First-principles data

monoclinic BaSe7O15 (Pm, monoclinic)
functional: r2SCAN+rVV10
formation enthalpy: -1.01 eV atom⁻¹